DFT results

rhombohedral Mg3LaSb3 (space group R-3, No. 148), (11-23)-oriented surface by RPBE -> RPBE adsorption energy of H 0.96 eV, adsorption energy of OH calculated with the RPBE functional -0.16 eV, ΔE(*H) − ΔE(*OH) (GGA-RPBE) 1.12 eV
CdZn4Te4S (space group I-4) by r²SCAN (remark: no self-trapped carrier was found) -> self-trapped hole (STH) binding energy 0.00 eV
monoclinic Tl2CsBS3 (space group P2_1/m, No. 11) by r2SCAN+rVV10 -> bulk modulus B0 18 GPa
monoclinic SnCu2SeS2 (space group Cc, No. 9) by HSE06 -> net magnetization 0.00 μB/atom
cubic ZnCd3S4 (space group P-43m, No. 215) by a fit to the RPA's screening (on r2SCAN's bands) -> range-separation parameter 1.24 Å⁻¹
Y6Bi17MoO36 (space group P1) by r²SCAN -> mean atomic volume 17.2 Å³ per atom
orthorhombic MnCd2O4 (space group Pbam, No. 55) by r2SCAN+rVV10 -> maximum local magnetic moment 2.56 μ_B, magnetization 0.00 T, energetic preference for ferromagnetism over the lowest-lying alternative ordering -2 meV per magnetic atom
Zr2O (space group P42/mnm), no spin by r²SCAN -> density ρ 6.85 g cm⁻³, cohesive energy of the solid 6.67 eV/atom, D(EF) 0.447 per eV per atom
tetragonal Al2Pd2La (space group P4/nmm, No. 129), (112)-oriented surface by r²SCAN -> E_surf 1.19 J m-2
monoclinic CdCu2SiTeS3 (space group Cm, No. 8), (111)-oriented surface by r2SCAN+rVV10 (remark: a learned potential puts a cut that couldn't be used 0.12 J/m² lower) -> electron affinity (semilocal DFT) 4.16 eV, semilocal ionization energy 5.20 eV
orthorhombic AuGeTe (space group Pbcn, No. 60), (100)-oriented surface by r2SCAN+D4 -> ionisation energy 5.24 eV
orthorhombic CdMgSeS (space group Pna2_1, No. 33) by r2SCAN+U, scaled to measurement -> r²SCAN+U emission energy Eem of Mn²⁺ 2.27 eV
orthorhombic InNiMg (space group Fddd, No. 70), (012)-oriented surface, spin-paired calculation by PBEsol -> E_surf 1.15 J m-2
AlB2-type TaB2 (space group P6/mmm), no spin by r²SCAN -> density ρ 12.30 g cm⁻³, cohesive energy of the solid 7.46 eV/atom, D(EF) 0.315 per eV per atom [expt.: TaB2 (P6/mmm): density 12.6 g/cm³ (298 K), cohesive energy 502.9 kcal/mol (derived from formation enthalpy at 298 K)]
α-Al2O3 (space group R-3c) by r²SCAN -> ΔEf -3.33 eV/atom [expt.: formation enthalpy -1678.5 kJ/mol (α)]
SnHPO3 (space group Cc) by r²SCAN -> ΔEf -1.64 eV/atom